First-principles data

La4Y2PSb5 [P-1]; DFT (PBEsol); V/N 30.7 Å³/atom
Cs2AgBiI6 double perovskite; r2SCAN meta-GGA; V/N 44.8 Å³/atom
GdPt2In [P63/mmc]; MACE-MPA-0 (machine-learned potential); V/N 20.9 Å³/atom
Nb6MoRu [I4/mmm]; DFT (PBEsol); V/N 16.6 Å³/atom
Hf6CrPb2 [P-62m]; OFR2; V/N 21.0 Å³/atom
HgSiS [Pmn2_1]; r2SCAN meta-GGA; V/N 23.6 Å³/atom
Rb4K4Ag4AsP3 [Cm]; DFT (PBEsol); V/N 29.2 Å³/atom
CdZn3Se2Te2 [P3m1]; HSE06 hybrid DFT; V/N 27.5 Å³/atom
CoPd2Pt [R3m]; DFT (PBEsol); V/N 13.8 Å³/atom
TaV2Pt [Ama2]; DFT (PBEsol); V/N 14.8 Å³/atom
AcScTeO6 [P312]; MACE-MPA-0 (machine-learned potential); V/N 15.1 Å³/atom
Pb7S5Se2 [P-1]; HSE06 hybrid DFT; V/N 27.4 Å³/atom
HfTiS2Se2 [C2/m]; r2SCAN+D3(BJ); V/N 22.0 Å³/atom
Ra2TlTaO6 [Fm-3m]; HSE06 hybrid DFT; V/N 15.3 Å³/atom
HfTi2Fe3IrRh2Ga3 [Cm]; MACE-MPA-0 (machine-learned potential); V/N 13.9 Å³/atom
TiCuB [Cmcm]; DFT (PBEsol); V/N 10.6 Å³/atom